First-principles data

We ran r2SCAN on Au2O3 (space group Fdd2) and found that its nearest neighbours (Au–O) is 1.96 Å.
When Al$_5$C$_3$N (space group P6$_3$mc) is calculated with r2SCAN, the nearest neighbours (Al–N) is 1.84 Å and the nearest neighbours (Al–C) is 1.89 Å.
We ran r2SCAN+rVV10 on CuTe$_2$Cl (space group P2$_1$/c) and found that its nearest neighbours (Cu–Cl) is 2.32 Å and its nearest neighbours (Cu–Te) is 2.52 Å.
We ran r2SCAN on ordered In$_{1.5}$Ga$_{0.5}$O$_3$ (space group R-3) and found that its nearest neighbours (Ga–O) is 1.98 Å and its nearest neighbours (In–O) is 2.13 Å.
When AlPtSr$_2$ (space group R3m) is calculated with r2SCAN+rVV10, the nearest neighbours (Pt–Al) is 2.50 Å, the nearest neighbours (Sr–Al) is 3.31 Å and the nearest neighbours (Sr–Pt) is 3.31 Å.
We ran r2SCAN on B2 WMo (space group Pm-3m) and found that its nearest neighbours (W–Mo) is 2.74 Å.
When VZrS$_4$ (space group C2/m) is calculated with r2SCAN+rVV10, the nearest neighbours (V–S) is 2.41 Å and the nearest neighbours (Zr–S) is 2.53 Å.
We ran r2SCAN on MnP-type CoP and found that its nearest neighbours (Co–P) is 2.19 Å.
We ran r2SCAN+rVV10 on PdSr$_3$ (space group Cmcm) and found that its nearest neighbours (Sr–Pd) is 3.07 Å.
We ran r2SCAN+rVV10 on K8At5Br3 (space group R-3m) and found that its nearest neighbours (K–Br) is 3.36 Å and its nearest neighbours (K–At) is 3.48 Å.
When orthorhombic SiS2 (space group Ibam) is calculated with r2SCAN+rVV10, the nearest neighbours (Si–S) is 2.13 Å.
We ran r2SCAN on delafossite GaCuO$_2$ (space group R-3m) and found that its nearest neighbours (Cu–O) is 1.85 Å and its nearest neighbours (Ga–O) is 1.99 Å.
We ran r2SCAN on Ta$_4$MnS$_8$ (space group P6$_3$/mmc) and found that its nearest neighbours (Ta–S) is 2.45 Å and its nearest neighbours (Mn–S) is 2.52 Å.
When ruthenarsenite (RuAs) is calculated with r2SCAN, the nearest neighbours (Ru–As) is 2.45 Å.
We ran r2SCAN on SrAg2GeSi (space group I4mm) and found that its nearest neighbours (Ge–Si) is 2.39 Å, its nearest neighbours (Ag–Si) is 2.61 Å and its nearest neighbours (Sr–Ge) is 3.33 Å.
We ran r2SCAN on ordered BeSe$_{0.5}$S$_{0.5}$ (space group I-42d) and found that its nearest neighbours (Be–S) is 2.12 Å and its nearest neighbours (Be–Se) is 2.22 Å.